Computed values

We ran v2-sregTM on the AgInSn3(001) surface [C2/m, monoclinic] (17.4 Å film) and found that its calculated VBM–CBM gap is 0.0 eV.

When the GaGe2Bi(110) surface [I-42d, tetragonal] (8.5 Å film) is calculated with HSEsol, the calculated VBM–CBM gap is 0.0 eV.

We ran mBEEF on the LiZrSe2(10-10) surface [P-3m1, trigonal] (9.6 Å film) and found that its calculated VBM–CBM gap is 0.0 eV.

When Ag8CuSn2 [C2/m] is calculated with HSE06, the calculated VBM–CBM gap is 0.0 eV.

When a thin film exposing the (100) face of BaIn3Bi (about 7 Å thick, with Ga for the outermost In) is calculated with HSE06, the calculated VBM–CBM gap is 0.0 eV.

We ran HISS on Sb6SeTe8 [C2/m] and found that its calculated VBM–CBM gap is 0.5 eV.

We ran r²SCAN on the (0001) surface of Ag4Cu [R-3m] (11.4 Å film) and found that its calculated VBM–CBM gap is 0.0 eV.

When the Hf2Ru6C(111) surface [Fm-3m, cubic] (18.3 Å film) is calculated with HISS, the calculated VBM–CBM gap is 0.0 eV.

We ran PBEsol on the (110) surface of MgNbOsGa [F-43m] (11.0 Å film) and found that its calculated VBM–CBM gap is 0.0 eV.

When the MgYRh4Sb2(11-20) surface [R-3m, rhombohedral] (8.9 Å film) is calculated with r²SCAN, the calculated VBM–CBM gap is 0.0 eV.

We ran TM on Mo2PtPd6 [C2/m, monoclinic] and found that its calculated VBM–CBM gap is 0.0 eV.

We ran HSE06 on NaAuPbSe2 [P2/c] and found that its calculated VBM–CBM gap is 1.4 eV.

We ran PBEsol on the PdAuSn(110) surface [I4mm, tetragonal] (7.5 Å film) and found that its calculated VBM–CBM gap is 0.0 eV.

We ran LDA on the (001) surface of monoclinic GeO2 [P21/c] (4.4 Å film) and found that its calculated VBM–CBM gap is 1.7 eV. Measurements on bulk GeO2 (amorphous) find an optical gap of 5.6 eV (absorption edge, fused glass).

When the InAl8(001) surface [I4/mmm, tetragonal] (8.0 Å film) is calculated with HSE06, the calculated VBM–CBM gap is 0.0 eV.

We ran HSE06 on TaCo2Ni [I-4m2, tetragonal] and found that its calculated VBM–CBM gap is 0.0 eV.

We ran PBEsol on Pb7Sn2 [P-31m, trigonal] and found that its calculated VBM–CBM gap is 0.0 eV.

When Sr4Pb4S4TeSe3 [R3m] is calculated with LC-ωPBE, the calculated VBM–CBM gap is 6.5 eV.

We ran BEEF-vdW on Sc2CS [R-3m, rhombohedral] and found that its calculated VBM–CBM gap is 0.0 eV.

We ran HSE06 on ZrPtSi [Pnma] and found that its calculated VBM–CBM gap is 0.0 eV.

We ran HISS on the SrAgCu(100) surface [I-4m2, tetragonal] (4.3 Å film) and found that its calculated VBM–CBM gap is 0.0 eV.

We ran HSEsol on CaLaCuTe3 [P21/m, monoclinic] and found that its calculated VBM–CBM gap is 1.1 eV.

When CaTiO3 [R-3] is calculated with HSE06, the calculated VBM–CBM gap is 5.5 eV. Experimentally, CaTiO3 (Pnma) has a band gap of 3.5 eV (powder).

When the Ca3Ag3As2Sb(10-10) surface [P-62m, hexagonal] (6.2 Å film) is calculated with vdW-DF2, the calculated VBM–CBM gap is 0.0 eV.

We ran optB88-vdW on a nanosheet of NaTaOCl4 [C2/m, monoclinic] (2 layers) (remark: doubtful: the cells may differ in a second way, such as a distortion that only some of them made, so their differences needn't come from the stated change) and found that its calculated VBM–CBM gap is 2.9 eV.

We ran HSEsol on the (10-10) surface of ScAuSn [P63mc] (3.9 Å film) and found that its calculated VBM–CBM gap is 0.0 eV.

When TaCoNiSi3 [R3m] is calculated with HSE12s (remark: doubtful: the gap is so narrow that the bands may be crossed or inverted), the calculated VBM–CBM gap is 0.0 eV.

When the SrTiO3(010) surface [P21/m, monoclinic] (7.7 Å film) is calculated with HSE06, the calculated VBM–CBM gap is 5.1 eV. When bulk SrTiO3 (Pm-3m) is measured, the band gap is 3.2 eV (bulk).

When Ti2TaCo [P4/mmm, tetragonal] is calculated with PBEsol, the calculated VBM–CBM gap is 0.0 eV.

We ran PBEsol on the Rb2WF4Cl2(010) surface [C2/m, monoclinic] (9.2 Å film) and found that its calculated VBM–CBM gap is 0.0 eV.

When a thin film exposing the (110) face of CaPdBi (about 7 Å thick) is calculated with HSE06, the calculated VBM–CBM gap is 0.0 eV.

When the (110) surface of SrGa2Al [Pnma] (9.1 Å film) is calculated with LDA, the calculated VBM–CBM gap is 0.0 eV.